| formula | space group | system | theory | remark | result |
|---|---|---|---|---|---|
| monoclinic Sr7Mn4O12 | P2_1/c | - | r²SCAN+U and HSE06 | - | strongest infrared line 490 cm-1; strongest infrared line's intensity 1721 km/mol; total infrared intensity 14258 km/mol; highest polar longitudinal frequency 702 cm-1 |
| tetragonal Nb4N5 | I4/m | - | r²SCAN | - | mean phonon frequency (Nb) 193 cm-1; mean phonon frequency (N) 518 cm-1 |
| tetragonal Cs2CaH4 | I4/mmm | - | HSE | - | electronic permittivity 2.99; refractive index 1.73; birefringence 0.015; reflectance below the gap 0.071; electronic polarisability 15.6 Å³ per formula unit |
| NiPdF6 | R-3 | - | HSE | - | electronic permittivity 3.38; refractive index 1.84; birefringence 0.055; reflectance below the gap 0.087; electronic polarisability 9.91 Å³ per formula unit |
| monoclinic AuGeP | C2 | - | r²SCAN+SOC | The undoped crystal's own electrons and holes change the coefficient by 10 μV/K or more up to 10¹⁸ per cm³ at 600 K and up to 10¹⁹ at 900 K, and the second set's often at heavier doping and lower temperature too. Those values hang on the gap, and on giving electrons and holes the same relaxation time. r2SCAN usually makes a gap too narrow. HSE06 gives these bands a gap of 0.57 eV | undoped Seebeck coefficient with scattering by density of states (300 K) -328 μV/K; undoped Seebeck coefficient with scattering by density of states (600 K) -164 μV/K; undoped Seebeck coefficient with scattering by density of states (900 K) -86 μV/K |
| orthorhombic NaYSiO4 | Pnma | - | r²SCAN | - | rms displacement at 298 K (Na, a) 0.110 Å; rms displacement at 298 K (Na, b) 0.104 Å; rms displacement at 298 K (Na, c) 0.099 Å; rms displacement at 298 K (Y, a) 0.065 Å; rms displacement at 298 K (Y, b) 0.067 Å; rms displacement at 298 K (Y, c) 0.070 Å |
| cubic antiperovskite Sr3PN | - | hole-type charge carriers | HSE06+SOC | - | Seebeck coefficient at 300 K (doping 1e+18 per cm³) 483 μV/K; Seebeck coefficient at 300 K (doping 1e+19 per cm³) 289 μV/K; Seebeck coefficient at 300 K (doping 1e+20 per cm³) 120 μV/K; Seebeck coefficient at 300 K (doping 1e+21 per cm³) 36 μV/K |
| monoclinic InNbO4 | C2/m | n-type conduction | HSE06+SOC | - | highest power factor over relaxation time (300 K) 20 ×10¹⁰ W/(m K² s); highest power factor over relaxation time (600 K) 35 ×10¹⁰ W/(m K² s); highest power factor over relaxation time (900 K) 40 ×10¹⁰ W/(m K² s) |
| Fe2B2O5 | P-1 | - | r²SCAN+U | without LO-TO splitting | top optical phonon 1460 cm-1 |
| Ag2MnSiS4 | I-42m | - | r²SCAN and HSE06 | - | static permittivity 7.9 |
| DyAl3(BO3)4 | R32 | - | r²SCAN | - | nearest neighbours (B–O) 1.37 Å; nearest neighbours (Al–O) 1.86 Å; nearest neighbours (Dy–O) 2.32 Å |
| orthorhombic MgPd2 | Pnma | - | r²SCAN | without LO-TO splitting | top optical phonon 286 cm-1 |
| monoclinic B4TeO8 | C2/c | - | r²SCAN | without LO-TO splitting | top optical phonon 1213 cm-1 |
| tetragonal CaTa2O6 | P4_2/mnm | - | r²SCAN | - | rms displacement along one axis at 298 K (Ca) 0.085 Å; rms displacement along one axis at 298 K (Ta) 0.071 Å; rms displacement along one axis at 298 K (O) 0.083 Å |
| monoclinic Eu(CH3ON)2(HCO2)3 | C2 | - | r²SCAN | without LO-TO splitting | top optical phonon 3544 cm-1 |
| rhombohedral Sc2SiTe | R-3m | - | r²SCAN | - | plasma energy 2.4 eV; root mean square Fermi speed 0.58 ×10⁶ m/s; coupling weighted logarithmic mean phonon energy 22 meV; coupling weighted root mean square phonon energy 28 meV; lambda times mean square phonon energy 84 meV²; phonon energy below which half of lambda lies 28 meV |